Relaxed structures from a DFT study of perovskite BaTiO3 with 1 Zn for Ti and 2 Ta for Ti in 8 formula units; lowest arrangement found, stress-free

They can include metastable forms, forms that only their symmetry keeps from distorting, and reference structures, such as a clean host or a free molecule. Many lattices were held, and may come from another functional. Learned potentials proposed many of the starting structures, and made any amorphous part.

A crystal, started in the perovskite structure (8 Ba, 24 O, 2 Ta, 5 Ti and 1 Zn atoms), loosely relaxed in PBEsol with the lattice free:
40
Lattice="8.0391 -0.0052 0.003 -0.0052 8.0693 -0.0005 0.003 -0.0005 8.0321" pbc="T T T"
Ba 4.032 0.067 0.038
Ba 8.002 0.066 0.045
Ba 4.024 4.015 0.046
Ba 8.013 4.007 0.053
O 6.048 6.016 0.063
Ti 6.015 6.116 1.929
Zn 2.004 2.017 2.006
O 4.151 1.985 1.984
O 7.906 1.985 1.986
O 6.028 4.023 2.031
O 2.013 4.106 2.018
O -0.001 6.038 2.029
O 4.033 6.036 2.029
Ta 2 6.054 2.007
O 2.01 7.986 2.016
O 6.026 7.964 2.027
Ti 6.024 2.121 2.091
Ba 4.027 0.068 3.967
Ba 8.001 0.06 3.974
O 6.029 2.001 4.03
Ba 4.022 4.027 3.987
Ba 8.015 4.02 3.989
O 2.028 6.048 4.047
O 2.014 1.998 4.084
O 6.049 6.016 4.077
Ti 5.919 6.146 5.946
O 0.002 2 6.014
O 4.035 1.999 6.015
Ta 2.004 2.054 6.021
O 2.027 4.03 6.029
O 6.05 3.966 6.035
O 0.084 6.032 6.047
O 4.077 6.026 6.047
Ti 1.907 6.106 6.023
O 2.023 8.036 6.028
O 6.045 7.998 6.033
Ti 6.02 2.12 6.079
O 2.015 1.998 7.957
O 6.031 1.998 7.956
O 2.031 6.047 8.029

A crystal, started in the perovskite structure (Ba8Ta2Ti5ZnO24), loosely relaxed in PBEsol with the lattice free:
{"group": "Cm", "cell": {"a": 11.326, "b": 11.324, "c": 8.119, "beta": 90.09}, "sites": [["Ba", "2a", 0.0035, 0, 0.0162], ["Ba", "2a", 0.0035, 0, 0.4932], ["Ba", "2a", 0.4947, 0, 0.4918], ["Ba", "2a", 0.4959, 0, 0.0154], ["Ba", "4b", 0.2485, 0.2457, 0.4924], ["Ba", "4b", 0.2493, 0.2463, 0.0159], ["O", "2a", 0.2507, 0, 0.5085], ["O", "2a", 0.2509, 0, 0.9886], ["O", "2a", 0.2517, 0.5, 0.4988], ["O", "2a", 0.2518, 0.5, 0.9942], ["O", "4b", 0.0005, 0.2501, 0.4974], ["O", "4b", 0.0007, 0.2502, 0.9848], ["O", "4b", 0.1199, 0.1335, 0.2461], ["O", "4b", 0.125, 0.1259, 0.7475], ["O", "4b", 0.1264, 0.3753, 0.7457], ["O", "4b", 0.1307, 0.3788, 0.2493], ["O", "4b", 0.376, 0.3752, 0.7458], ["O", "4b", 0.3763, 0.3757, 0.2494], ["O", "4b", 0.3767, 0.1258, 0.7475], ["O", "4b", 0.3846, 0.1313, 0.2456], ["Ta", "2a", 0.249, 0, 0.75], ["Ta", "2a", 0.2491, 0.5, 0.7537], ["Ti", "2a", 0.2439, 0.5, 0.2589], ["Ti", "4b", 0.4958, 0.2546, 0.2675], ["Ti", "4b", 0.4982, 0.2502, 0.7615], ["Zn", "2a", 0.2505, 0, 0.2499]]}

A crystal, started in the perovskite structure (Ba8Ta2Ti5ZnO24), loosely relaxed in PBEsol with the lattice free:
{"group": "Cm", "cell": {"a": 11.379, "b": 11.369, "c": 8.067, "beta": 90.08}, "sites": [["Ba", "2a", 0.0036, 0, 0.4976], ["Ba", "2a", 0.0038, 0, 0.0094], ["Ba", "2a", 0.4941, 0, 0.0086], ["Ba", "2a", 0.4946, 0, 0.4969], ["Ba", "4b", 0.2482, 0.2456, 0.0087], ["Ba", "4b", 0.249, 0.246, 0.4975], ["O", "2a", 0.2505, 0, 0.9897], ["O", "2a", 0.2506, 0, 0.5071], ["O", "2a", 0.2523, 0.5, 0.0001], ["O", "2a", 0.2526, 0.5, 0.4976], ["O", "4b", 0.0015, 0.2513, 0.4977], ["O", "4b", 0.0016, 0.2513, 0.9876], ["O", "4b", 0.1171, 0.1331, 0.2462], ["O", "4b", 0.1266, 0.1259, 0.7477], ["O", "4b", 0.1271, 0.3768, 0.2494], ["O", "4b", 0.1315, 0.3786, 0.7475], ["O", "4b", 0.3742, 0.3761, 0.2495], ["O", "4b", 0.3769, 0.1247, 0.7478], ["O", "4b", 0.3804, 0.3727, 0.7475], ["O", "4b", 0.3832, 0.1329, 0.2459], ["Ta", "2a", 0.2496, 0, 0.7494], ["Ta", "2a", 0.25, 0.5, 0.252], ["Ti", "2a", 0.2378, 0.5, 0.7529], ["Ti", "4b", 0.4928, 0.2563, 0.7607], ["Ti", "4b", 0.4995, 0.2501, 0.2653], ["Zn", "2a", 0.2495, 0, 0.2496]]}

A crystal, started in the perovskite structure (Ba8Ta2Ti5ZnO24), loosely relaxed in PBEsol with the lattice free:
{"group": "C2", "cell": {"a": 11.374, "b": 11.385, "c": 8.057, "beta": 90.06}, "sites": [["Ba", "4c", 0.0009, 0.9951, 0.2559], ["Ba", "4c", 0.0014, 0.5045, 0.7442], ["Ba", "4c", 0.2457, 0.7493, 0.7439], ["Ba", "4c", 0.2458, 0.7514, 0.255], ["O", "4c", 0, 0.2462, 0.7488], ["O", "4c", 0.0001, 0.7483, 0.2415], ["O", "4c", 0.1213, 0.3672, 0.0023], ["O", "4c", 0.1231, 0.3717, 0.5005], ["O", "4c", 0.124, 0.1246, 0.4998], ["O", "4c", 0.1247, 0.622, 0.0024], ["O", "4c", 0.1258, 0.8722, 0.9975], ["O", "4c", 0.1274, 0.1184, 0.9974], ["O", "4c", 0.1329, 0.6156, 0.5045], ["O", "4c", 0.1332, 0.8818, 0.4955], ["O", "4c", 0.2485, 0.4972, 0.2524], ["O", "4c", 0.2487, 0.4972, 0.7633], ["Ta", "2a", 0, 0.7493, 0], ["Ta", "2b", 0, 0.2489, 0.5], ["Ti", "2a", 0, 0.2612, 0], ["Ti", "4c", 0.2436, 0.0062, 0.0084], ["Ti", "4c", 0.2499, 0.9994, 0.5145], ["Zn", "2b", 0, 0.7493, 0.5]]}

A crystal, started in the perovskite structure (Ba8Ta2Ti5ZnO24), relaxed in PBEsol with the lattice free:
{"group": "Cm", "cell": {"a": 11.402, "b": 11.377, "c": 8.037, "beta": 90.09}, "sites": [["Ba", "2a", 0.0063, 0, 0.5033], ["Ba", "2a", 0.0069, 0, 0.0058], ["Ba", "2a", 0.4963, 0, 0.5024], ["Ba", "2a", 0.4969, 0, 0.0091], ["Ba", "4b", 0.252, 0.245, 0.5027], ["Ba", "4b", 0.2522, 0.2446, 0.0074], ["O", "2a", 0.2573, 0.5, 0.9931], ["O", "2a", 0.2576, 0.5, 0.4965], ["O", "2a", 0.2582, 0, 0.0202], ["O", "2a", 0.2584, 0, 0.4875], ["O", "4b", 0.0066, 0.2501, 0.5018], ["O", "4b", 0.0068, 0.2502, 0.0036], ["O", "4b", 0.1263, 0.1302, 0.7533], ["O", "4b", 0.1309, 0.1255, 0.2537], ["O", "4b", 0.1319, 0.3767, 0.7514], ["O", "4b", 0.1355, 0.3772, 0.2513], ["O", "4b", 0.38, 0.3752, 0.7512], ["O", "4b", 0.3855, 0.373, 0.251], ["O", "4b", 0.3857, 0.129, 0.7532], ["O", "4b", 0.3867, 0.1301, 0.2537], ["Ta", "4b", 0.0028, 0.2483, 0.7544], ["Ti", "2a", 0.2427, 0, 0.2543], ["Ti", "2a", 0.2433, 0.5, 0.2671], ["Ti", "2a", 0.2493, 0.5, 0.7661], ["Ti", "4b", 0.4948, 0.2524, 0.2549], ["Zn", "2a", 0.2548, 0, 0.7544]]}

A crystal, started in the perovskite structure (Ba8Ta2Ti5ZnO24), relaxed in r2SCAN+rVV10 with the lattice free:
{"group": "Cm", "cell": {"a": 11.442, "b": 11.415, "c": 8.056, "beta": 90.09}, "sites": [["Ba", "2a", 0.0064, 0, 0.5036], ["Ba", "2a", 0.0069, 0, 0.0052], ["Ba", "2a", 0.4967, 0, 0.5024], ["Ba", "2a", 0.4972, 0, 0.0087], ["Ba", "4b", 0.2522, 0.2451, 0.5028], ["Ba", "4b", 0.2524, 0.2448, 0.0069], ["O", "2a", 0.2571, 0.5, 0.9924], ["O", "2a", 0.2573, 0.5, 0.4965], ["O", "2a", 0.258, 0, 0.0204], ["O", "2a", 0.2581, 0, 0.4873], ["O", "4b", 0.0065, 0.2501, 0.5023], ["O", "4b", 0.0067, 0.2502, 0.0033], ["O", "4b", 0.1259, 0.1306, 0.7534], ["O", "4b", 0.131, 0.1252, 0.2537], ["O", "4b", 0.1319, 0.3769, 0.7517], ["O", "4b", 0.1358, 0.3776, 0.2516], ["O", "4b", 0.3803, 0.3748, 0.7515], ["O", "4b", 0.3857, 0.3727, 0.2513], ["O", "4b", 0.3861, 0.1293, 0.7533], ["O", "4b", 0.3871, 0.1308, 0.2537], ["Ta", "4b", 0.0026, 0.2481, 0.7543], ["Ti", "2a", 0.242, 0, 0.2542], ["Ti", "2a", 0.2431, 0.5, 0.2673], ["Ti", "2a", 0.2487, 0.5, 0.766], ["Ti", "4b", 0.4945, 0.2524, 0.2548], ["Zn", "2a", 0.2549, 0, 0.7541]]}

A crystal, started in the perovskite structure (Ba8Ta2Ti5ZnO24), relaxed in LDA with the lattice free:
{"group": "Cm", "cell": {"a": 11.273, "b": 11.26, "c": 7.974, "beta": 90.05}, "sites": [["Ba", "2a", 0.0072, 0, 0.5027], ["Ba", "2a", 0.0079, 0, 0.0065], ["Ba", "2a", 0.4973, 0, 0.5021], ["Ba", "2a", 0.4978, 0, 0.0088], ["Ba", "4b", 0.2528, 0.2451, 0.5023], ["Ba", "4b", 0.2529, 0.2448, 0.0076], ["O", "2a", 0.2567, 0.5, 0.9947], ["O", "2a", 0.2569, 0.5, 0.4971], ["O", "2a", 0.2574, 0, 0.0196], ["O", "2a", 0.2575, 0, 0.4883], ["O", "4b", 0.0061, 0.2502, 0.5015], ["O", "4b", 0.0062, 0.2502, 0.0042], ["O", "4b", 0.1262, 0.1291, 0.7534], ["O", "4b", 0.1302, 0.1262, 0.2538], ["O", "4b", 0.1314, 0.3765, 0.7514], ["O", "4b", 0.1342, 0.3766, 0.2513], ["O", "4b", 0.379, 0.3759, 0.7513], ["O", "4b", 0.3842, 0.1288, 0.7534], ["O", "4b", 0.3843, 0.3734, 0.2512], ["O", "4b", 0.3854, 0.1289, 0.2538], ["Ta", "4b", 0.0038, 0.2493, 0.7542], ["Ti", "2a", 0.2452, 0.5, 0.2659], ["Ti", "2a", 0.246, 0, 0.2543], ["Ti", "2a", 0.2524, 0.5, 0.7654], ["Ti", "4b", 0.4968, 0.2522, 0.2546], ["Zn", "2a", 0.2547, 0, 0.7543]]}
